[r²SCAN+U] BNaNiO₃ (space group C2/c, monoclinic): formation energy per atom = -2.03 eV per atom
[HSEsol] BaSr2TeO6 (space group R3): formation energy per atom = -2.46 eV per atom
[r²SCAN] Be₂Co₃Si (space group Immm, orthorhombic): formation energy per atom = -0.43 eV per atom
[r²SCAN+U] CrNa₂O₆Re (space group P2₁/c, monoclinic): formation energy per atom = -2.10 eV per atom
[r²SCAN+rVV10] Cs₂HgI₆Pd (space group I4/mmm, tetragonal): formation energy per atom = -0.92 eV per atom
[GGA-PBE] Cr3CoPt4 (space group P4/mmm): formation energy per atom = -0.24 eV per atom
[r²SCAN] LiYbAs (space group P-6m2): formation energy per atom = -1.06 eV per atom
[optB88-vdW] GeTe (space group Pnma, orthorhombic): formation energy per atom = -0.09 eV per atom [observed: GeTe (R3m): formation enthalpy = -7.8 kcal/mol (298 K)]